PBEsol on rescaled r²SCAN geometries predicts that an isolated [110] nanowire with a diameter of 0.98 nm, made of RuAl (space group Pm-3m) (24 atoms/cell, cell formula Al12Ru12, 300 K, I ∥ wire axis) (remark: not checked against measurements) has a ballistic conductance at E − E_F = -0.2 eV of 8.93 G₀, a ballistic conductance at E − E_F = -0.1 eV of 7.98 G₀, a ballistic conductance at E − E_F = +0.1 eV of 7.60 G₀ and a ballistic conductance at E − E_F = +0.2 eV of 8.13 G₀.
HSE06-D3(BJ)//r²SCAN+rVV10 predicts that the reaction SiH4(g) + H* → SiH3* + H2(g) (exchange with a surface group; the molecule's H atom bonds to the surface group's H atom, and the rest of the molecule stays on the surface) at a surface P atom on InP(001)-2×2:H (one hydrogen atom per dimer, 1.39 nm² surface cell) (remark: not checked against measurements) has an activation barrier relative to the adsorbed state of 1.59 eV, a TS energy vs. separated reactants of 1.19 eV, a barrier for the back reaction of the adsorbed products of 0.98 eV and an energetic span δE, max(E_j − E_i) with state j after state i, desorption included of 1.59 eV.
r2SCAN gives Ag_Ga in InGaZnO4 (space group P2/m) (cation-ordered cell, M = 1 μB at charge -1, M = 0 μB at charge -2) (remark: one charge would lose its carrier to a band; this method missed its lab check) a (-/2-) double acceptor level above the valence band of 1.96 eV and a (-/2-) double acceptor level below the conduction band of -0.17 eV.
HSE06 predicts that Mn_Zn in ZnO (ground-state configuration in each charge state) (remark: not checked against measurements) has a change in defect formation energy at -1.5% volumetric strain under hydrostatic deformation, charge state +1, Fermi level at the VBM of 28 meV, a change in defect formation energy at +1.5% volumetric strain under hydrostatic deformation, charge state +1, Fermi level at the VBM of -29 meV, a formation energy at -2% (001) biaxial strain relative to the unstrained crystal, charge state +1, Fermi level at the valence band maximum of 64 meV, a formation energy at +2% (001) biaxial strain relative to the unstrained crystal, charge state +1, Fermi level at the valence band maximum of -158 meV, a formation enthalpy change of the defect in charge state +1 with uniaxial loading along [100] to -1% strain, preferred orientation, Fermi energy at the valence-band edge of 17 meV and a formation enthalpy change of the defect in charge state +1 with uniaxial loading along [100] to +1% strain, preferred orientation, Fermi energy at the valence-band edge of -24 meV.
RPBE//r²SCAN+rVV10 predicts that the reaction SiH2Cl* → SiHCl* + H* (decomposition of an adsorbed fragment; the group's H moves to a surface Si atom that is two bonds from its site, and its Si atom bonds to a surface Si atom that is two bonds from its site) at the two atoms of one dimer (Si-SiH2Cl and Si-Cl) on otherwise clean Si(001)-2x1 strained in plane by −3.0% (2.22 nm² supercell) (remark: not checked against measurements) has a reaction energy to the product, at the best site found of -0.69 eV.
B3LYP-D4/C-PCM gives the intermediate in the aqueous cleavage of the Ge-Si bond of GeH2(SiH3)-SiH3 (a cluster model of SiGe) by HO2⁻ (keeping its O-O bond) (3 further explicit waters, etchant at 1 mol/L, direct path with no adduct; at this point: with the bond broken and a new group on the center) a d(Ge–Si) for the bond to the leaving group of 4.646 Å, a Ge–O distance to the incoming group of 1.868 Å and a ∠(new ligand–central atom–leaving group) of 53 degrees.
r2SCAN predicts that an O atom (bonded to 1 In and 2 Ga; 3.92 Å from the defect) at interstitial H (charge -1; as H on metal; nearest metals Ga at 1.6 Å, In at 2.5 Å, Ga at 3.0 Å, Ga at 3.2 Å and Ga at 3.5 Å) in amorphous indium-gallium oxide (1:5 In:Ga) (remark: not checked against measurements; a learned potential made the glass; usually not the lowest form at this charge; without the cell's charged background, about 0.2 eV higher per unit of positive charge; with the core hole its sign may differ) has an initial-state ΔBE(O 1s) vs. the O mean in the defect-free film of 0.59 eV and an initial-state O 1s core-level binding energy shift relative to the same atom in the defect-free structure of -0.02 eV.
DD-RSH-CAM gives P on Sb's site in AlSb (space group F-43m) an only stable charge state q of 0.00 e.
rev-vdW-DF2 gives the reaction Cu(cyclo[CCHCHCHCH])(P(CH3)3)* → Cu(P(CH3)3)* + cyclo[CCHCHCHCH]* on Cu(111) (remark: this method puts whole depositions too far uphill) a reaction energy E_rxn, non-interacting separate adsorbates of 0.83 eV.
G₀W₀@r²SCAN + r²SCAN relaxation energies predicts that Ir_Si in β-Si3N4 (space group P63/m) (remark: spin-orbit coupling matters here, and is left out; less sure for a partly filled d or f shell; the host's gap may be too narrow; not converged with the cell's size; not checked against measurements) has a (+/0) donor level above the valence band of 1.91 eV.
ωB97M-V//ωB97X-D3(BJ) gives the reactant complex of the gas-phase reaction Mo(CO)5 + cyclo[NHSiH2NHSiH2] → MoH(cyclo[NSiH2NHSiH2])(CO)5 (singlet; second reactant: a molecular model of a silazane ring of two Si; surface modeled: silicon nitride) (remark: not checked against measurements; a structure keeps a stray imaginary mode) a 298 K enthalpy referenced to the isolated reactants of -103.2 kJ/mol.
BEEF-vdW on rescaled rev-vdW-DF2 geometries predicts that a single substitutional Ag impurity in the surface plane of Ir(100) (remark: the same calculation in rev-vdW-DF2 missed its lab check on pure metals; the real surface reconstructs, unlike this one) has a ΔE_sub (Ag from Ag(s), Ir to Ir(s)) of -0.15 eV and a segregation energy ΔE_seg referenced to a like site 3.8 Å beneath the surface (negative values favour this site) of -1.63 eV.